Calculated properties

DFT (r2SCAN) gives Cs₂AgAuTiS₄ [C222] (pressurized to 1 GPa) a static dielectric constant κ of 8.5.

DFT-PBEsol gives Cs₂Na₂SeTe [P4mm] a static dielectric constant κ of 9.1.

DFT-PBEsol predicts that RbYSeTe [R3m] has a static dielectric constant κ of 13.0.

DFT-PBEsol predicts that Rh4Bi4Se3S [R3] (remark: doubtful) has a static dielectric constant κ of 42.1.

DFT (r2SCAN) gives Al₃GaO₆ [Pc] (under uniaxial strain of +1% in the [010] direction) a static dielectric constant κ of 12.8.

DFT-PBEsol predicts that Mg₂PI [R3m] has a static dielectric constant κ of 22.9.

r2SCAN+D3(BJ) predicts that SrGeP₂O₈ [C2/m] has a static dielectric constant κ of 10.3.

As measured, ZnO (P63mc) has a static permittivity of 9 (300 K, bulk material). DFT-PBEsol predicts that B3 ZnO (remark: doubtful: two programs disagree under PBEsol) has a static dielectric constant κ of 12.2.

DFT (r2SCAN) predicts that AgScI₄ [I4̄] (pressurized to 3 GPa) has a static dielectric constant κ of 6.2.

DFT-PBEsol predicts that Rb₂TiF₄Cl₂ [C2/m] has a static dielectric constant κ of 8.2.

DFT (r2SCAN) gives MgSiSb₂ [Pna2₁] a static dielectric constant κ of 12.0.

DFT-PBEsol gives SnGe₂SiO₈ [P2/m] a static dielectric constant κ of 13.5.